First-principles data

Al-doped wurtzite Ga$_{0.75}$Sc$_{0.25}$N with Al on 50% of cation sites, stress-free, single Al$_{24}$Sc$_{12}$Ga$_{12}$N$_{48}$ special quasirandom structure, collective polarization reversal through the hexagonal-BN-like intermediate by LDA → spontaneous polarization (half the charge switched along c) 119.8 μC/cm²
B-doped wurtzite GaN with B on 8.33% of cation sites, (0001)-oriented film at -1% epitaxial strain, biaxial, one Ga$_{44}$B$_4$N$_{48}$ special quasirandom structure, uniform switching through the hexagonal layered (h-BN-type) phase by r²SCAN → spontaneous polarization (half the charge switched along c) 141.4 μC/cm²
wurtzite GaN with Y on 33.3% of the cation sites, stress-free, one quasi-random Ga32Y16N48 cell, uniform polarization reversal through the layered hexagonal structure by r2SCAN+rVV10 → spontaneous polarization (half the charge switched along c) 106.0 μC/cm², mean travel of the anions relative to the cations 1.163 Å, effective charge of an anion over its travel -3.01 e
vacancy-compensated Y-doped Pca2₁ HfO$_2$, Y on 6.25% of cation sites and vacancies on 1.56% of O sites, zero stress, single Hf$_{30}$Y$_2$O$_{63}$ SQS, homogeneous polarization switching via the tetragonal phase by PBEsol (remark: the tetragonal structure is distorted) → spontaneous polarization (half the charge switched along c) 49.5 μC/cm²
B-doped wurtzite Al$_{0.75}$Sc$_{0.25}$N with B on 8.33% of cation sites, stress-free, single Al$_{32}$Sc$_{12}$B$_4$N$_{48}$ special quasirandom structure, collective polarization reversal through the hexagonal-BN-like intermediate by LDA → spontaneous polarization (half the charge switched along c) 122.4 μC/cm²
Y-doped wurtzite AlN with Y on 41.7% of cation sites, stress-free, single Al$_{28}$Y$_{20}$N$_{48}$ special quasirandom structure, collective polarization reversal through the hexagonal-BN-like intermediate by PBEsol → spontaneous polarization (half the charge switched along c) 97.1 μC/cm²
wurtzite Al0.75Sc0.25N with Ga on 8.33% of the cation sites, (0001) film at +1% biaxial strain, one quasi-random Al32Sc12Ga4N48 cell, uniform polarization reversal through the layered hexagonal structure by r2SCAN+rVV10 → spontaneous polarization (half the charge switched along c) 112.1 μC/cm², mean travel of the anions relative to the cations 1.052 Å, effective charge of an anion over its travel -3.04 e
Sc-doped wurtzite GaN with Sc on 25% of cation sites, filling adjacent (0001) planes one after another, stress-free conditions, Ga$_{36}$Sc$_{12}$N$_{48}$ computational cell, concerted polarization reversal of the whole cell via the layered hexagonal geometry by r2SCAN+rVV10 → spontaneous polarization (half the charge switched along c) 124.1 μC/cm², mean travel of the anions relative to the cations 1.274 Å, effective charge of an anion over its travel -2.93 e